Computed values

According to HSE06-D3(BJ)//r²SCAN+rVV10, bis(cyclopentadienyl)ruthenium adsorbed on a full inhibitor layer of trimethoxy(propyl)silane (bound by Si(nPr)(OMe)3 + H* → SiC5H13O2* + CH4O; 2.8 per nm²) on amorphous SiO2 film surface with an areal OH density of 4.1/nm² (1.45 nm² supercell) (remark: not checked against measurements; one patch of a glass that a learned potential made; the slab has a lower form) has an energy change on adsorption of the intact molecule (negative if bound) of -0.55 eV.
At the RPBE//r²SCAN+rVV10 level, butylphosphonic acid adsorbed on bare Ru(0001) (1.01 nm² cell) (remark: not checked against measurements) shows an energy change on adsorption of the intact molecule (negative if bound) of 0.05 eV.
At the optB88-vdW//r²SCAN+rVV10 level, HfCl4 adsorbed on a full inhibitor layer of trimethoxy(propyl)silane (bound by Si(nPr)(OMe)3 → SiC5H13O2* + CH2O* + ½ H2; 2.0 per nm²) on pristine W(110) (1.48 nm² supercell) (remark: not checked against measurements) shows an energy change on adsorption of the intact molecule (negative if bound) of -1.96 eV.
At the rev-vdW-DF2//r²SCAN+rVV10 level, H2O adsorbed on a full inhibitor layer of methanesulfonic acid (bound by MeSO3H + NH2* → CH3SO3* + NH3; 3.4 per nm²) on NH2/NH-terminated amorphous Si3N4 (4.3 NH2/nm², 4.3 NH/nm²) (1.16 nm² supercell) (remark: r2SCAN+rVV10 missed its lab check on layers' densities and losses; one patch of a glass that a learned potential made; the slab has a lower form) shows an energy change on adsorption of the intact molecule (negative if bound) of -0.55 eV.